{"compound": "SiH4(ads) → SiH3(ads) + H(ads) on Mo(110) at a N(CH3)2 precoverage of 4.5 nm⁻²", "system": "1.12 nm² of surface per periodic cell", "method": "RPBE//rev-vdW-DF2", "remark": "the layer rearranges into a higher form than its reference, and a lower one may exist", "reverse activation barrier from the separately adsorbed products [eV]": 1.11, "energy of the transition state relative to the gas-phase reactant [eV]": 0.03}
{"compound": "dissociation of adsorbed RuO3 into adsorbed RuO2 and O on C-precovered Ru(0001) (3.9 C atoms per nm²)", "system": "1.02 nm² of surface per periodic cell", "method": "rev-vdW-DF2", "remark": "this method missed its lab check on clean surfaces' barriers; the layer rearranges into a higher form than its reference, and a lower one may exist; the search may have missed a lower arrangement of the layer", "reverse activation barrier from the separately adsorbed products [eV]": 0.81}
{"compound": "CHC(C)O(ads) → CCO(ads) + CH(ads) on O-covered Rh(211), initial O coverage 16.9 atoms nm⁻²", "system": "1.07 nm² of surface per periodic cell", "method": "r2SCAN+rVV10//rev-vdW-DF2", "remark": "the same calculation in rev-vdW-DF2 missed its lab check on clean surfaces' barriers; the surface itself rearranges; an adsorbed state may be short-lived; the layer rearranges into a lower form than its reference; the layer has a lower arrangement that the search missed; the energy of spin polarization is rev-vdW-DF2's; the layer rearranges into a higher form than its reference, and a lower one may exist; may include a further rebuilding of the surface; the layer is metastable; the slab's lower magnetic state isn't used", "reverse activation barrier from the separately adsorbed products [eV]": 1.70}